Within rev-vdW-DF2, Pt(111) with adsorbed cyclo-CH2CH2CH2CHCH is found to have a ΔZPE of adsorption of 0.01 eV, a q_Bader(ads) of 0.13 e, a work function change upon adsorption at one adsorbate per 1.29 nm² of -0.79 eV and a highest harmonic wavenumber of the adsorbate of 2996 cm⁻¹.